ScAlTeO6 (P312), (10-12) surface by r2SCAN (remark: may be polar) -> surface energy per unit area 1.69 J/m^2
K3BSe3 (P63/m), (0001) surface by r2SCAN -> surface energy per unit area 0.18 J/m^2
MnN (P63mc), (0001) surface by r2SCAN -> surface energy per unit area 1.21 J/m^2
Li4Cu2O (111) surface (P4/nmm, No. 129) by r2SCAN (remark: perhaps lowered by a distortion) -> surface energy per unit area 0.57 J/m^2
La9Ce3N13 (R3), (12-32) surface by r2SCAN -> surface energy per unit area 0.89 J/m^2
ScNiAs (331) surface (F-43m, No. 216), spin polarisation off by r2SCAN (remark: may be polar) -> surface energy per unit area 1.84 J/m^2
NaLaFe6Pt2Sb24 (01-12) surface (R-3, No. 148), spin polarisation off by r2SCAN (remark: may be polar) -> surface energy per unit area 1.00 J/m^2
Cs2WOF6 (Cc), (010) surface by r2SCAN -> surface energy per unit area 0.26 J/m^2